DFT results

Formula; System; Functional; Remark; Shortest Ru-Ti bond length between adsorbate and surface [Å]; Shortest C-Ti bond length between adsorbate and surface [Å]; Shortest H-Ti bond length between adsorbate and surface [Å]; Largest Δr(Ru–C) upon adsorption [Å]; Largest change in C–C bond distance upon adsorption [Å]; Largest Δr(C–H) upon adsorption [Å]
Ru(EtCp)2 adsorbed on bare TiN(111), ending in Ti; coverage 0.68 per nm², intact; r2SCAN+rVV10; "the program warned about an electronic state; partly dissociated, with a bond stretched by over 18%; may include a change of the slab's magnetic state; the slab's magnetism is unchecked; the slab's magnetism is probably much exaggerated; at best metastable, as a reacted form is lower in r2SCAN+rVV10"; 2.24; 2.13; 2.03; 2.412; 0.125; 0.047